Calculated properties

crystal, symmetry, case, functional, remark, result
CuAg3, Pm-3m, -, WC, doubtful, mean Fermi velocity 10.14 10⁵ m/s
Sr2Y, I4/mmm, fixed Sr2Ca cell, HISS, -, mean Fermi velocity 2.544 10⁵ m/s
RuLiZn2, P4/mmm, -, hybrid DFT (HSE06), doubtful, mean Fermi velocity 6.259 10⁵ m/s
L12 PtPd3, -, "-3% biaxial strain in (001), no Poisson relaxation", DFT (PBEsol), doubtful, mean Fermi velocity 2.802 10⁵ m/s
Au2InSn, R3m, -, DFT (PBEsol), doubtful, mean Fermi velocity 10.46 10⁵ m/s
Ir3Co, Pm-3m, fixed Ir3Rh cell, DFT (PBEsol), doubtful, mean Fermi velocity 3.551 10⁵ m/s
AuSnBi, F-43m, -, hybrid DFT (HSE06), -, mean Fermi velocity 7.972 10⁵ m/s
YNiRh, P-6m2, fixed YNiCu cell, DFT (PBEsol), -, "mean Fermi velocity 2.153 10⁵ m/s; largest spin moment on one atom 0.000 μB; Drude plasma energy (mean over directions) 1.570 eV; Drude plasma energy (in the basal plane) 1.168 eV; Drude plasma energy (along c) 2.160 eV; resistivity times mean free path, ρλ (mean over directions) 72.58 10⁻¹⁶ Ω m²"
Al2Y, I4/mmm, -, DFT (r2SCAN), doubtful, mean Fermi velocity 5.412 10⁵ m/s
Cu3Au-type PdCu3, -, -, DFT (r2SCAN), doubtful, mean Fermi velocity 6.754 10⁵ m/s
Sr2LaCu, P4mm, -, DFT (r2SCAN), doubtful, mean Fermi velocity 2.304 10⁵ m/s
YLaAgCu, F-43m, -, hybrid DFT (HSE06), doubtful, mean Fermi velocity 4.766 10⁵ m/s
Ca2AuSn, P4/mmm, -, OFR2, doubtful, mean Fermi velocity 7.104 10⁵ m/s
YGaSi2, P4/mmm, -, DFT (r2SCAN), doubtful, mean Fermi velocity 7.948 10⁵ m/s
Ni2PdIn, P4/mmm, -, SCAN, doubtful, mean Fermi velocity 3.223 10⁵ m/s
dhcp palladium, -, -, WC, -, mean Fermi velocity 2.364 10⁵ m/s; energy relative to the fcc structure 12.94 meV/atom
TiTaCu2, P-6m2, -, r2SCAN+SOC, doubtful, mean Fermi velocity 2.546 10⁵ m/s
LaTiNi2, Amm2, on the lattice of LaScNi2, DFT (r2SCAN), -, "mean Fermi velocity 2.724 10⁵ m/s; Drude plasma energy (mean over directions) 3.507 eV; resistivity times mean free path, ρλ (mean over directions) 13.95 10⁻¹⁶ Ω m²"
PtAu2Zn, P4/mmm, fixed NiAu2Zn cell, rMS-RPBEl, doubtful, mean Fermi velocity 6.237 10⁵ m/s
Ca2NiPd, Fm-3m, fixed Ca2PtPd cell, DFT (PBEsol), doubtful, mean Fermi velocity 4.187 10⁵ m/s; largest spin moment on one atom 0.000 μB
Ir2InPb, P4/mmm, fixed Ir2InGa cell, AM05, doubtful, mean Fermi velocity 7.556 10⁵ m/s
LaGa2Sb, P4/mmm, -, HSE12s, doubtful, mean Fermi velocity 6.334 10⁵ m/s
Sc2AgGa, P4/mmm, -, DFT (r2SCAN), doubtful, mean Fermi velocity 3.477 10⁵ m/s
W3Ti, Fm-3m, fixed W3Mo cell, DFT (PBEsol), -, "mean Fermi velocity 5.863 10⁵ m/s; Drude plasma energy (mean over directions) 7.542 eV; resistivity times mean free path, ρλ (mean over directions) 6.266 10⁻¹⁶ Ω m²"
InGa2Sn, P4/mmm, -, hybrid DFT (HSE06), doubtful, mean Fermi velocity 12.18 10⁵ m/s
MgTiPdIn, P4mm, -, vdW-DF, doubtful, mean Fermi velocity 2.735 10⁵ m/s
WAl2Cu, P4/mmm, -, LAK, doubtful, mean Fermi velocity 6.132 10⁵ m/s
LaHfPd2, P4/mmm, -, r2SCAN+SOC, doubtful, mean Fermi velocity 4.273 10⁵ m/s
IrRh, Pmmn, -, r2SCAN+rVV10, doubtful, mean Fermi velocity 4.950 10⁵ m/s
L12 Pt3Ag, Pm-3m, +0.8% uniaxial strain parallel to [001], v2-sregTM, -, mean Fermi velocity 4.257 10⁵ m/s
L10 NiFe, -, -, DFT (r2SCAN), doubtful, mean Fermi velocity 4.902 10⁵ m/s
TiS, P63/mmc, "-2.4% biaxial strain in the (10-10) plane, other dimensions held", r2SCAN+rVV10, -, "mean Fermi velocity 2.922 10⁵ m/s; energy relative to the unstrained cell 21.02 meV/atom; mean in-plane stress, positive in tension -9.926 GPa"